First-principles data

Compound  Case  Method  Remark  Activation energy from the adsorbed reactant [eV]
step Al(N(CH3)2)3* ⟶ Al(N(CH3)2)2* + N(CH3)2* over Al-terminated RuAl(100) bearing 16.1 × 10¹⁴ O atoms cm⁻²  supercell area of 1.61 nm²  r²SCAN+rVV10//rev-vdW-DF2  the same calculation in rev-vdW-DF2 missed its lab check on clean surfaces' barriers; the surface itself rearranges; the layer rearranges into a lower form than its reference; counts from the reactant's rearranged layer; the top may be too high, as its layer is in a higher form than the reactant's; may include a further rebuilding of the surface; only an estimate, as no saddle converged  1.97
surface step AlH3(N(CH3)3)* → N(CH3)3* + AlH3* on Cl-precovered Ir(111) (6.8 Cl per nm²)  supercell area of 1.03 nm²  r²SCAN+rVV10//rev-vdW-DF2  the same calculation in rev-vdW-DF2 missed its lab check on clean surfaces' barriers; an adsorbed state may be short-lived; it may split as it lands; only an estimate, as no saddle converged  2.29